Calculated properties

According to PET-OMAD-S (machine-learned potential), orthorhombic InBNP in No. 26 has a softest optical mode frequency at q = 0 (negative if unstable) of 62.13 cm⁻¹. According to DFT (PBEsol), rhombohedral Ga₄InP₅ in No. 160 (-1% uniaxial strain along [0001]) has a softest optical mode frequency at q = 0 (negative if unstable) of 46.51 cm⁻¹. According to DFT (PBEsol), scheelite WCaO₄ (at 6 GPa) has a softest optical mode frequency at q = 0 (negative if unstable) of 72.69 cm⁻¹. According to vdW-DF-cx, rhombohedral SnSe₂ in No. 166 (at 6 GPa) has a softest optical mode frequency at q = 0 (negative if unstable) of 123.0 cm⁻¹. According to SevenNet-l3i5 (machine-learned potential), cubic CuRuHf₂ in No. 225 has a softest optical mode frequency at q = 0 (negative if unstable) of -58.56 cm⁻¹. According to r2SCAN meta-GGA, monoclinic PbGe₂Te₃ in No. 8 (+2% biaxial strain in the (001) plane) has a softest optical mode frequency at q = 0 (negative if unstable) of 46.67 cm⁻¹. According to DFT (PBEsol), trigonal Zn₄SSe₃ in No. 156 has a softest optical mode frequency at q = 0 (negative if unstable) of 43.09 cm⁻¹, a mean κ_lat (T = 300 K) of 14.51 W m-1 K-1, an in-plane (⊥ c) lattice thermal conductivity at 300 K of 14.96 W m-1 K-1, a c-axis κ_lat at 300 K of 13.61 W m-1 K-1 and an isotropic average of the lattice thermal conductivity tensor at 300 K in the absence of isotopic disorder of 15.07 W m-1 K-1. At the HSE06 hybrid DFT level, hexagonal Cr₃N in No. 182 (-4.5% biaxial strain in the (0001) plane, other dimensions held) shows a softest optical mode frequency at q = 0 (negative if unstable) of 148.8 cm⁻¹.